Simulation summary

Q: What does PBE+D3(BJ) give for Sb substituting for S (next to 3 Nb) in NbWS4 (P-6m2) (6.25% Sb)?
A: The electronic DOS in a window of about ±0.4 eV centered on the Fermi energy is 0.334 states/eV per atom.

Q: What does r2SCAN give for orthorhombic PdNiGe2 (Pmn2_1)?
A: The electronic DOS in a window of about ±0.4 eV centered on the Fermi energy is 0.288 states/eV per atom.

Task: estimate the AM05 result for L12 NiPt3 (Pm-3m).
Answer: electronic DOS in a window of about ±0.4 eV centered on the Fermi energy 1.450 states/eV per atom, spin polarisation of the electronic states near the Fermi level -28.22 % and maximum local spin moment 0.633 μB

Task: estimate the PBE result for In on the Cd site (next to 6 Se) in trigonal Cd3SSe2 (P-3m1) (1 out of 12).
Answer: electronic DOS in a window of about ±0.4 eV centered on the Fermi energy 0.084 states/eV per atom

Q: What does LDA (VWN) give for trigonal KRbHg7 (P3m1)?
A: The electronic DOS in a window of about ±0.4 eV centered on the Fermi energy is 0.349 states/eV per atom.

Task: estimate the optB88-vdW result for a neutral O interstitial in cubic Si4Ge3C (P-43m) (32 atoms/cell).
Answer: electronic DOS in a window of about ±0.4 eV centered on the Fermi energy 0.059 states/eV per atom

Q: What does WC give for monoclinic Sn4Si4C5Ge3 (Pm)?
A: The electronic DOS in a window of about ±0.4 eV centered on the Fermi energy is 0.147 states/eV per atom.

Task: estimate the PBEsol result for Cr on the W site in α-tungsten silicide (1 out of 9).
Answer: electronic DOS in a window of about ±0.4 eV centered on the Fermi energy 0.143 states/eV per atom

Task: estimate the rev-vdW-DF2 result for Sb substituting for Se (next to 3 Ti) in TiMoS2Se2 (P3m1) (1 in 8).
Answer: electronic DOS in a window of about ±0.4 eV centered on the Fermi energy 0.349 states/eV per atom

Task: estimate the PBE+D3(BJ) result for Nb on the W site (site 3 of 3) in trigonal TaW3S4Se4 (P3m1) (1 out of 9) (remark: doubtful).
Answer: electronic DOS in a window of about ±0.4 eV centered on the Fermi energy 0.281 states/eV per atom

Task: estimate the r2SCAN result for Sn substituting for Sb in InGaAsSb (P3m1) (under +0.5% of biaxial strain in the (0001) plane (on the ordered crystal's own axes), 25% Sn).
Answer: electronic DOS in a window of about ±0.4 eV centered on the Fermi energy 0.168 states/eV per atom

Q: What does PBEsol give for C on the N site (site 3 of 3) in monoclinic HfZrTiN3 (C2) (1 out of 15)?
A: The electronic DOS in a window of about ±0.4 eV centered on the Fermi energy is 0.372 states/eV per atom.

Task: estimate the PBE result for Cd on the Pd site in tetragonal PdAu (P4/nmm) (1 out of 16) (remark: doubtful).
Answer: electronic DOS in a window of about ±0.4 eV centered on the Fermi energy 0.668 states/eV per atom

Q: What does PBEsol give for cubic LiPd7 (Fm-3m) (remark: doubtful)?
A: The electronic DOS in a window of about ±0.4 eV centered on the Fermi energy is 1.137 states/eV per atom.

Q: What does PBE give for a neutral Pb vacancy defect in cubic PbGe (F-43m) (32 atoms/cell)?
A: The electronic DOS in a window of about ±0.4 eV centered on the Fermi energy is 0.329 states/eV per atom.

Task: estimate the PBEsol result for S on the N site in rhombohedral Ti4C3N (R-3m) (1 out of 4).
Answer: electronic DOS in a window of about ±0.4 eV centered on the Fermi energy 0.231 states/eV per atom

Q: What does PBE+D3 give for Te on the Br site (next to 6 Sb) in triclinic Sb4As3Br3 (P-1) (1 out of 9)?
A: The electronic DOS in a window of about ±0.4 eV centered on the Fermi energy is 0.255 states/eV per atom.

Task: estimate the LDA result for As on the Sb site (4-fold site) in Ir3Ge7-type trimolybdenum heptaantimonide (with 7.14% arsenic) (remark: doubtful).
Answer: electronic DOS in a window of about ±0.4 eV centered on the Fermi energy 0.727 states/eV per atom

Task: estimate the PBE result for Au on the Pd site in tetragonal IrPdGe (P4/nmm) (1 out of 8).
Answer: electronic DOS in a window of about ±0.4 eV centered on the Fermi energy 0.607 states/eV per atom

Task: estimate the WC result for orthorhombic Pb3CdSn2TeSe5 (Cmmm).
Answer: electronic DOS in a window of about ±0.4 eV centered on the Fermi energy 0.091 states/eV per atom

Task: estimate the PBEsol result for Ta on the Zr site in tetragonal ZrTi2Ga4 (I4/mmm) (1 out of 4).
Answer: electronic DOS in a window of about ±0.4 eV centered on the Fermi energy 0.629 states/eV per atom

Task: estimate the PBE result for PtSeTe (P-3m1).
Answer: electronic DOS in a window of about ±0.4 eV centered on the Fermi energy 0.387 states/eV per atom

Task: estimate the r2SCAN result for N on the O site in tetragonal copper monoxide (P4_2/mmc) (with 12.5% nitrogen).
Answer: electronic DOS in a window of about ±0.4 eV centered on the Fermi energy 0.503 states/eV per atom

Q: What does MS2 give for bcc molybdenum?
A: The electronic DOS in a window of about ±0.4 eV centered on the Fermi energy is 0.625 states/eV per atom.